Calculated properties

PBEsol gives Sr₂CaPbO (P4/mmm) a highest zone-center phonon frequency of the computed cell of 273.3 1/cm.
r2SCAN gives Ga₄As₂BrCl (Pm) a highest zone-center phonon frequency of the computed cell of 301.3 1/cm and an excess enthalpy over a mechanical mixture of Pmn21 Ga₂AsCl and Pmn21 Ga₂AsBr of 2.519 meV per atom.
r2SCAN gives BeCd₂Te₃ (Imm2) a highest zone-center phonon frequency of the computed cell of 440.1 1/cm.
PET-OMAD-S+D3(BJ) (machine-learned potential) predicts that ScIn₂Y₃Al₆N₁₂ (P31m) has a highest zone-center phonon frequency of the computed cell of 799.4 1/cm and an excess enthalpy over a mechanical mixture of P3m1 InYAl₂N₄ and P3m1 ScYAl₂N₄ of 3.744 meV per atom.
PBEsol gives Li₂TaNbO₆ (R3) a highest zone-center phonon frequency of the computed cell of 890.4 1/cm and an excess enthalpy over a mechanical mixture of R3c LiNbO₃ and R3c LiTaO₃ of 1.799 meV per atom.
PET-OMAD-S (machine-learned potential) gives In₃AlP₄ (Amm2) a highest zone-center phonon frequency of the computed cell of 386.9 1/cm.
r2SCAN gives NaLi₃Cl₄ (Pm3̄m) a highest zone-center phonon frequency of the computed cell of 296.3 1/cm.
PET-OMat-S+D3(BJ) (machine-learned potential) predicts that Rb₂Au₂I₅Cl (Cm) has a highest zone-center phonon frequency of the computed cell of 291.8 1/cm and an excess enthalpy over a mechanical mixture of C2/m RbAuI₃ and C2/m RbAuCl₃ of 1.494 meV per atom.